Computed values

We ran DD-r2SCAN on a zinc vacancy defect (VZn) in zinc telluride ZnTe [F-43m] (lowest-energy configuration for each charge state) (remark: the spin is unsure; not checked against measurements) and found that its relaxation volume in charge state 0 is 0.1 Å³, its minimum dE_f/dε over defect orientations for biaxial tensile strain in the (001) plane, charge state 0 is -33 meV/%, its (dE_f/dε_∥)_max over orientations, (001) biaxial strain, tension positive, q = 0 is 66 meV/%, its strain derivative of the defect formation energy for uniaxial stress along [110] (tensile strain positive), charge state 0, minimum over defect orientations is -17 meV/% and its dE_f/dε for uniaxial stress ∥ [110] (ε > 0 in tension, q = 0, max. over orientations) is 63 meV/%. When interstitial iodine (Iᵢ) diffusion in IrAl intermetallic [Pm-3m] is calculated with r2SCAN (remark: not checked against measurements; the real crystal is probably full of vacancies, unlike this ideal one; the small cell strains the interstitial, raising its energy; the small cell strains the saddle, raising its energy), the 3D migration energy barrier E_m without zero-point correction is 1.25 eV and the ZPE-corrected migration barrier for 3D diffusion is 1.25 eV. When substitutionally Nb-doped MgZnO₂ (Pmc21, 6.25% of Mg sites, 1.3×10²¹ cm⁻³) (non-SOC calculation, ordered alloy host at its undoped r2SCAN lattice constants, periodic neutral impurity array) is calculated with LAK on r2SCAN geometries (remark: the same calculation in HSE06 missed its lab check), the conductivity effective mass along a for the undoped host with rigid bands filled to the same electron concentration is 0.496 m0, the conductivity effective mass along b for the undoped host with rigid bands filled to the same electron concentration is 0.514 m0 and the m_opt,∥c (undoped host, RBA, matched electron concentration) is 0.505 m0. When (111) cleavage through a layer of substitutional Ru on Rh sites in Rh [Fm-3m] (Ru at the cleaved surface after relaxation, Ru areal density 4.0 nm⁻², i.e. 1 per 4 in-plane primitive cells, uncharged cell, interlayer spacing 2.19 Å at the cut) is calculated with r2SCAN (remark: may be of another magnetic state; r2SCAN probably overstates the clean faces' magnetism), the vacuum work function (of the face with Ru) is 5.14 eV. We ran HSE06 on an aluminum–vacancy defect pair (AlSc–VSc) in cubic Sc₂O₃ [Ia-3] (lowest-energy configuration for each charge state) (remark: the supercell may bias an open shell's anisotropy; not checked against measurements) and found that its minimum dE_f/dε over defect orientations for biaxial tensile strain in the (001) plane, charge state 0 is 35 meV/%, its (dE_f/dε_∥)_max over orientations, (001) biaxial strain, tension positive, q = 0 is 74 meV/%, its strain derivative of the defect formation energy for uniaxial stress along [110] (tensile strain positive), charge state 0, minimum over defect orientations is -25 meV/% and its dE_f/dε for uniaxial stress ∥ [110] (ε > 0 in tension, q = 0, max. over orientations) is 82 meV/%. We ran G0W0@ωB97X-D3(BJ)//ωB97X-D3(BJ) on gaseous Zr(NMe2)3(SMe) (name: tris(dimethylamido)(methanethiolato)zirconium) (remark: not checked against measurements) and found that its binding energy of occupied level 19, counted from the highest, with levels of like energy grouped is 27.0 eV and its binding energy of occupied level 20, counted from the highest, with levels of like energy grouped is 35.8 eV. We ran harmonic transition-state theory on r2SCAN+rVV10//rev-vdW-DF2 on Ru(c-CH₂CHCHCHCHCH)(C₆H₆)* → Ru(C₆H₆)* + c-CH₂CHCHCHCHCH* on Ru(0001) (remark: the same calculation in rev-vdW-DF2 missed its lab check on barriers; an adsorbate's ring lies on the surface, and has nearly left its metal; the barrier may be far too high, as the path may not begin at the reactant's lowest pose) and found that its lg(k_fwd/s⁻¹) at 200 °C is 1.7, its lg(k_fwd/s⁻¹) at 300 °C is 4.0 and its lg(k_fwd/s⁻¹) at 400 °C is 5.5. We ran r2SCAN on HSE06 geometries on a beryllium–chlorine defect pair (BeGa–ClO) in beta-Ga₂O₃ [C2/m] (charge +1, spin 1/2, on the Ga site with 4 O at a mean 1.84 Å and the O site with 3 Ga at a mean 1.91 Å, about C1 symmetry, nucleus: O with 3 Ga at 1.88 to 2.03 Å, 2.31 Å from the atom with the most spin) (remark: in a test radical the isotropic part was over 25% off the all-electron value) and found that its ¹⁷O Fermi contact term is -75.1 MHz and its ¹⁷O anisotropic hfi parameter (A∥ − a)/2 is -54.6 MHz. We ran optB86b-vdW on r2SCAN geometries on antimony diffusing by the vacancy mechanism in titanium carbide TiC [Fm-3m] (substituting for C, as a complex with a vacant C site) (remark: not checked against measurements; activation energies built on it missed their lab check) and found that its 3D migration barrier is 2.98 eV and its highest transition-state energy among the impurity hops, referenced to the ground-state impurity–vacancy complex is 1.93 eV. We ran PBE0-D3(BJ)/SMD//B3LYP-D4 on the aqueous cleavage of the Sn-O bond of Sn(OH)3-OZn(OH)(H2O)2 (a cluster model of an oxide of In, Ga, Zn or Sn, such as IGZO or ITO) by acid hydrolysis with H3O⁺ (1 M etchant, +3 explicit H2O, hydrolytic cleavage) (remark: this method missed its lab check; includes the metal's uptake of water; the metal may hold too few waters; forms with a further bridge, which can be much lower, were left out) and found that its Gibbs free energy of the reactant complex relative to the separated reactants at 25 °C is -116.6 kJ mol⁻¹, its free-energy level of the transition state relative to the separated reactants, Sn-O bond scission with H transfer, 25 °C is -72.6 kJ mol⁻¹ and its product-complex free energy at 25 °C, referenced to the free reactants is -99.1 kJ mol⁻¹. We ran r2SCAN on CdS [F-43m] (in tension along [100], other stresses relaxed) (remark: past the first instability in r2SCAN) and found that its smallest cadmium–sulfur separation at maximum stress between atoms that were neighbours at zero strain is 2.87 Å and its maximum Cd–S bond length at peak stress (bonds as defined in the unstrained crystal) is 2.87 Å. When the Zr adatom defect in free-standing monolayer MoTe₂ (2H phase) is calculated with rev-vdW-DF2 (remark: the same atoms are lower as another defect; such values missed their lab check), the (0/-1) acceptor level above the valence band is 1.07 eV, the (0/-1) acceptor level below the conduction band is 0.04 eV and the absolute (0/-1) transition level (vacuum level = 0) is -4.01 eV. When platinum substituting for gallium (PtGa) in α-GaN (charge -1, spin 1, about C3v symmetry, nucleus: Ga with 4 N at 1.91 to 1.97 Å, 3.18 Å from the atom with the most spin, mean of 6 alike) is calculated with DD-PBE0 on HSE06 geometries (remark: the isotropic part lacks core polarization), the A_iso(⁶⁹Ga) is -11.9 MHz and the dipolar hyperfine coupling T(⁶⁹Ga) (A∥ = A_iso + 2T) is 0.88 MHz. When one Re atom on free-standing monolayer 1T-PtS2 with two S vacancies, one in each face and as close as they can be is calculated with rev-vdW-DF2 on r2SCAN+rVV10 geometries (remark: not checked against measurements; may not be converged; the empty opening is metastable; a trap on the path costs more to leave), the through-sheet diffusion barrier from where the atom lands is 0.54 eV. When the recoil ejection of Si from the surface of Si(100)-(2×1) where each dimer bears one NH₂ on one atom and one H on the other, the NH₂ all on the same side of the row (outward normal recoil of Si (4 Si-Si surface bonds, depth 3.49 Å below the top atom), cell area 1.18 nm², 0 K) is calculated with HSE06 on r2SCAN geometries (remark: the same calculation in r2SCAN missed its lab check on differences between elements' cohesive energies), the frozen-geometry removal energy E_rem of neutral Si is 9.08 eV. We ran a collision-limit estimate on ωB97M(2)//PBE0-D3(BJ) on the gas-phase reaction [ZnCl(OMe)]2 → 2 ZnCl(OMe) (remark: not checked against measurements) and found that its upper-limit estimate of log10(k_∞ / s⁻¹) at T = 200 °C is -2.3 and its upper-limit estimate of log10(k_∞ / s⁻¹) at T = 300 °C is 1.5. We ran r2SCAN+rVV10 on non-defect Si-O bond near the interface of a-SiO₂ covered by a-Y₂O₃ (0.7 Å into the amorphous SiO2 from interface 1, total charge 0, reaction: among the atoms of Si-O + a free H atom, a step that breaks Y-O, Y-O and Si-O and forms Y-O, Y-O, Y-O and O-H) (remark: one path at one site in one model; an end point may not be fully relaxed; may include a change elsewhere in the stack; not checked against measurements) and found that its initial-state energy vs. neutral site plus a gas-phase H atom is 0.01 eV and its relative energy of the final state, neutral site plus free H atom as reference is -0.47 eV. When a hafnium–hafnium defect pair (HfLa–HfLa) in A-La₂O₃ (charge -1, spin 1/2, about C1 symmetry, nucleus: Hf with 5 O at 2.05 to 2.16 Å, part of the defect, 7.63 Å from the atom with the most spin) is calculated with HSE06 (remark: this charge is never the stable one; the cell is far too small for this state), the Voronoi spin population of the atom is 0.002 electrons and the N_d↑ − N_d↓ in the atom's PAW sphere is 0.001 electrons. When Mg/Ti co-substituted wurtzite GaN with cation-site fractions of 8.33% Mg and 8.33% Ti ((0001) thin film, in-plane biaxial strain +2%, one Ga₄₀Mg₄Ti₄N₄₈ quasirandom supercell, homogeneous ferroelectric switching along the path through the planar h-BN-like configuration) is calculated with LDA (remark: not checked against measurements), the polarization switching barrier is 348.0 meV per formula unit, the end-point energy difference of the switching path (final minus initial) at fixed dopant arrangement is 2.7 meV per formula unit and the ½ΔP on switching, c-axis component is 124.9 μC/cm2. We ran HSE06 ΔSCF on r2SCAN geometries on a Zn atom (with a share of the trapped electrons; neighbours O at 1.96, 2.06 and 2.16 Å; nearest metal Ga at 2.33 Å; 1.83 Å from the defect) at an O vacancy holding one H (charge -1; as H on metal; the missing O was bonded to 1 In, 1 Ga and 2 Zn; nearest metals Ga at 1.8 Å, Zn at 1.8 Å, In at 2.4 Å, Zn at 2.4 Å and Ga at 2.6 Å) in amorphous indium gallium zinc oxide with an atomic ratio of In:Ga:Zn = 3:2:1 (remark: not checked against measurements; a learned potential made the glass; it may ionize in a larger cell; metals trap two of the electrons, and in HSE06 such forms are almost never as stable as charge +1; without the cell's charged background, about 0.2 eV higher per unit of positive charge) and found that its ΔE_B(Zn 2p) with respect to the pristine-film Zn average is -0.15 eV. When the platinum interstitial (Ptᵢ) in indium aluminum arsenide InAl₃As₄ [P-43m] (ordered structure, atoms exchanged with the bulk elements) is calculated with r2SCAN with HSE06 band edges (remark: a lower state may be missing; not checked against measurements), the formation energy with the Fermi level at midgap is 1.30 eV and the thermodynamically stable charge state at E_F = E_VBM + E_g/2 is 0.00 e. We ran LC-ωPBE-D3(BJ)/SMD//B3LYP-D4 on the aqueous cleavage of the Si-Si bond of Si(OH)3-SiF3 (a cluster model of silicon) by HF2⁻ (3 further explicit waters, etchant at 1 mol/L, associative path) (remark: this method missed its lab check; the change with temperature is unreliable) and found that its log10 of the per-bond transition state theory rate in s⁻¹ at 80 °C in 1 M etchant is 6.2. When Mo on Al's site near the interface of amorphous Al2O3 on amorphous InGa3Zn2O8 (0.0 Å into the amorphous InGa3Zn2O8 from interface 1, at a site bonded to 5 O) is calculated with HSE06 (remark: one site in one model; includes rebonding), the Franck–Condon (vertical) transition level from charge +3 to +2, above E_v of a-InGa₃Zn₂O₈ is 2.85 eV, the energy gained by relaxing the defect in charge state +2 from the geometry of charge state +3 is 1.57 eV, the Franck–Condon (vertical) transition level from charge +2 to +3, above E_v of a-InGa₃Zn₂O₈ is 0.09 eV, the energy gained by relaxing the defect in charge state +3 from the geometry of charge state +2 is 1.19 eV and the ΔQ between the relaxed geometries of charge states +3 and +2 is 7.1 amu^½ Å. We ran HSE06 ΔSCF on an Al atom (bonded to 3 N at 1.86 to 1.90 Å and 1 Se at 2.38 Å; bonded to the added Se; 1.0 Å into the Al0.25Ga0.75N from the interface at the metal face (0001) of Al0.25Ga0.75N) at an N dangling bond (backed by two Si and one Al) with Se in place of the N (charge +2; 1.4 Å into the amorphous Si3N4 from the interface at the metal face (0001) of Al0.25Ga0.75N) in a stack of Al₀.₂₅Ga₀.₇₅N/Si₃N₄ heterostructure formed on the polar surfaces of Al₀.₂₅Ga₀.₇₅N (remark: atoms' shifts narrowly missed their lab check; one small model of the interface; includes a wider rearrangement of the stack; its carriers may lie in a trap of the stack's own; a bond of the stack has broken; the frozen core made Al's shifts 12% off in test molecules) and found that its Al 2p XPS chemical shift relative to the average binding energy inside defect-free Al₀.₂₅Ga₀.₇₅N is 0.80 eV.